Calculations on Cd1 Si1 Ti2 [Imma, orthorhombic] with GGA-PBE yield a density of states within about 0.4 eV of the Fermi level of 0.826 states/eV per atom.

With r²SCAN, we obtain for Co3Ni2Cu3Al8 [Pmm2] (at 5 GPa) a density of states within about 0.4 eV of the Fermi level of 0.303 states/eV per atom, a spin polarisation near the Fermi level of 9.53 % and a largest spin moment on one atom of 0.682 μB.

Calculations on C2 Nb1 Si1 [Pm, monoclinic] with PW91 yield a density of states within about 0.4 eV of the Fermi level of 0.322 states/eV per atom.

Calculations on Bi2 La1 [Cmce, orthorhombic] (+1% biaxial strain in the (010) plane) with GGA-PBEsol (remark: doubtful) yield a density of states within about 0.4 eV of the Fermi level of 0.451 states/eV per atom.

Calculations on Co1 Fe3 Ni8 [P2/m, monoclinic] (+2.25% uniaxial strain along [001]) with LDA yield a density of states within about 0.4 eV of the Fermi level of 0.835 states/eV per atom, a spin polarisation near the Fermi level of -58.61 % and a largest spin moment on one atom of 3.027 μB.

With revTPSS, we obtain for Mg10TlIn [C2] (-3.6% biaxial strain in the (001) plane, other dimensions held) a density of states within about 0.4 eV of the Fermi level of 0.373 states/eV per atom.

With GGA-PBEsol, we obtain for Al2 Ga4 N3 P1 Sb2 [Pm, monoclinic] (+2.4% uniaxial strain along [001], other dimensions held) a density of states within about 0.4 eV of the Fermi level of 0.225 states/eV per atom and a uniaxial stress, positive in tension of 3.410 GPa.

With LAK, we obtain for HfZrTi2Ge4Si4 [C222] (+1.5% uniaxial strain along [010], other dimensions held) a density of states within about 0.4 eV of the Fermi level of 0.330 states/eV per atom.

With GGA-PBEsol, we obtain for Mo4 N6 Ti1 Zr1 [P3̄m1, trigonal] (+2.25% biaxial strain in the (0001) plane) a density of states within about 0.4 eV of the Fermi level of 0.401 states/eV per atom, an energy relative to the unstrained cell of 18.84 meV/atom and a mean in-plane stress, positive in tension of 12.85 GPa.

With GGA-PBEsol, we obtain for B8 La1 Th1 W2 [Amm2, orthorhombic] (+0.75% biaxial strain in the (001) plane) a density of states within about 0.4 eV of the Fermi level of 0.244 states/eV per atom, an energy relative to the unstrained cell of 2.095 meV/atom and a mean in-plane stress, positive in tension of 3.817 GPa.

With rev-vdW-DF2, we obtain for Re1 S4 W1 [P2₁/m, monoclinic] (at 1 GPa) a density of states within about 0.4 eV of the Fermi level of 0.328 states/eV per atom.

Calculations on In2 N1 P1 [P3m1, trigonal] (at 1.5 GPa) with GGA-PBE yield a density of states within about 0.4 eV of the Fermi level of 0.082 states/eV per atom.

With vdW-DF-C09, we obtain for Ba2 Cd1 La2 O6 [I4/mmm, tetragonal] a density of states within about 0.4 eV of the Fermi level of 0.070 states/eV per atom.

With AM05, we obtain for HfSi5C4Ge2 [Pmm2] (remark: doubtful: the average over energy may be far from the value at the Fermi level itself, and can even change the other way) a density of states within about 0.4 eV of the Fermi level of 0.188 states/eV per atom.

Calculations on Pd1 Re1 S4 [Imma, orthorhombic] with GGA-PBE yield a density of states within about 0.4 eV of the Fermi level of 0.585 states/eV per atom.

Calculations on RhPtCo3Al10 [Pm] (+2.25% biaxial strain in the (001) plane) with GGA-PBEsol yield a density of states within about 0.4 eV of the Fermi level of 0.432 states/eV per atom, an energy relative to the unstrained cell of 11.20 meV/atom and a mean in-plane stress, positive in tension of 4.945 GPa.

Calculations on Mo3 Nb1 Se8 [Pmm2, orthorhombic] (-2.25% biaxial strain in the (001) plane, other dimensions held) with PBE+D3(BJ) (remark: doubtful) yield a density of states within about 0.4 eV of the Fermi level of 0.276 states/eV per atom.

With GFN1-xTB (tight binding), we obtain for Mo3 S4 Se4 Sn1 [Pmm2, orthorhombic] (-1.5% biaxial strain in the (010) plane) (remark: doubtful: it relaxed to a cell whose proportions differ from the given one's by over 8%) a density of states within about 0.4 eV of the Fermi level of 0.280 states/eV per atom, an energy relative to the unstrained cell of 4.384 meV/atom and a mean in-plane stress, positive in tension of -2.481 GPa.

With RPBE, we obtain for TaWMoP3 [P-6m2] (P-6m2 order with 14% unlike pairs) a density of states within about 0.4 eV of the Fermi level of 0.405 states/eV per atom.

Calculations on Ti3TaNb4Ru8 [P4mm] (-0.5% biaxial strain in the (100) plane) with r²SCAN yield a density of states within about 0.4 eV of the Fermi level of 0.723 states/eV per atom and a mean in-plane stress, positive in tension of -2.031 GPa.

Calculations on trinickel boride [Pnma, orthorhombic] (-1.2% uniaxial strain along [010]) with LDA yield a density of states within about 0.4 eV of the Fermi level of 0.886 states/eV per atom.

Calculations on Hf3Ti2NbN6 [Amm2] (+4.5% uniaxial strain along [100], other dimensions held) with r²SCAN yield a density of states within about 0.4 eV of the Fermi level of 0.387 states/eV per atom.

Calculations on Mo1 S7 Se1 Ti3 [P3m1, trigonal] with LDA yield a density of states within about 0.4 eV of the Fermi level of 0.351 states/eV per atom.

With PBE+D3(BJ), we obtain for Mo3 S8 Ta1 [P6̄m2, hexagonal] (+4.5% uniaxial strain along [0001]) a density of states within about 0.4 eV of the Fermi level of 0.174 states/eV per atom, an energy relative to the unstrained cell of 5.443 meV/atom and a uniaxial stress, positive in tension of 1.915 GPa.

With GGA-PBEsol, we obtain for Ge2 Ni5 Ru3 Si2 [P3m1, trigonal] a density of states within about 0.4 eV of the Fermi level of 0.629 states/eV per atom.

Calculations on Cr1 Zn13 [C2/m, monoclinic] with LDA (VWN) yield a density of states within about 0.4 eV of the Fermi level of 0.327 states/eV per atom.

With r²SCAN, we obtain for Co1 Fe2 Pt1 [Amm2, orthorhombic] (-1.5% uniaxial strain along [001]) a density of states within about 0.4 eV of the Fermi level of 0.821 states/eV per atom, a spin polarisation near the Fermi level of -67.71 % and a largest spin moment on one atom of 3.138 μB.

With LDA, we obtain for Al4 In2 N3 Sb3 [P3m1, trigonal] (at 2 GPa) a density of states within about 0.4 eV of the Fermi level of 0.267 states/eV per atom.

Calculations on Fe2 Mn1 Ni5 Pd4 [Pmm2, orthorhombic] with TPSS yield a density of states within about 0.4 eV of the Fermi level of 0.700 states/eV per atom, a spin polarisation near the Fermi level of -47.55 % and a largest spin moment on one atom of 3.694 μB.

Calculations on Co2Ni3Si10 [I4/mmm] (-0.75% biaxial strain in the (001) plane) with GGA-PBE yield a density of states within about 0.4 eV of the Fermi level of 0.175 states/eV per atom, an energy relative to the unstrained cell of 1.003 meV/atom and a mean in-plane stress, positive in tension of -1.564 GPa.

Calculations on C3 Nb4 Si1 [P6₃/mmc, hexagonal] (+3.6% shear strain between [0001] and [1-100]) with WC yield a density of states within about 0.4 eV of the Fermi level of 0.434 states/eV per atom.

With r²SCAN, we obtain for titanium(III) phosphide [Fm3̄m, cubic] (started as rocksalt) a density of states within about 0.4 eV of the Fermi level of 0.604 states/eV per atom.